Calculated properties

* CrNb2Si2 [P4/mbm, #127]: r2SCAN meta-GGA electrons per atom (filled shells, Nb 4d) 4.5, band centre from the Fermi level (filled shells, Nb 4d) -2.58 eV, electrons per atom (filled shells, Cr 3d) 5.0, band centre from the Fermi level (filled shells, Cr 3d) -1.89 eV, electrons per atom (filled shells, Si 3p) 2.8, band centre from the Fermi level (filled shells, Si 3p) -3.95 eV
* Al3GaN4 [Pm, #6]: r2SCAN meta-GGA electrons per atom (filled shells, N 2p) 4.5, band centre from the valence band top (filled shells, N 2p) -2.39 eV
* La4Rh2Pd [I-42d]: r2SCAN meta-GGA electrons per atom (filled shells, Pd 4d) 9.2, band centre from the Fermi level (filled shells, Pd 4d) -3.55 eV
* Al11LaRh [C2/m, #12]: r2SCAN meta-GGA electrons per atom (filled shells, Al 3p) 2.1, band centre from the Fermi level (filled shells, Al 3p) -4.27 eV
* Cs2Te6UY2 [C2/m, #12]: r2SCAN+rVV10 electrons per atom (filled shells, Cs 5p) 6.0, band centre from the valence band top (filled shells, Cs 5p) -8.71 eV, electrons per atom (filled shells, Y 4d) 1.8, electrons per atom (filled shells, U 6d) 2.4, electrons per atom (filled shells, U 5f) 2.9, band centre from the valence band top (filled shells, U 5f) -0.48 eV
* Ga2GeHf [I4/mmm, #139]: r2SCAN meta-GGA electrons per atom (filled shells, Hf 5d) 3.3, band centre from the Fermi level (filled shells, Hf 5d) -3.25 eV, electrons per atom (filled shells, Ga 4s) 1.0, band centre from the Fermi level (filled shells, Ga 4s) -6.90 eV, electrons per atom (filled shells, Ga 4p) 2.1, band centre from the Fermi level (filled shells, Ga 4p) -4.47 eV
* C5H9O4PS [Pna2_1, #33]: r2SCAN+rVV10 electrons per atom (filled shells, O 2p) 4.7, band centre from the valence band top (filled shells, O 2p) -3.97 eV, electrons per atom (filled shells, S 3p) 4.6, band centre from the valence band top (filled shells, S 3p) -0.90 eV
* Sc5Sn3Si [P63/mcm]: r2SCAN meta-GGA electrons per atom (filled shells, Sc 3d) 1.9, band centre from the Fermi level (filled shells, Sc 3d) -1.55 eV, electrons per atom (filled shells, Sn 5s) 1.4, band centre from the Fermi level (filled shells, Sn 5s) -7.49 eV, electrons per atom (filled shells, Sn 5p) 3.3, band centre from the Fermi level (filled shells, Sn 5p) -2.26 eV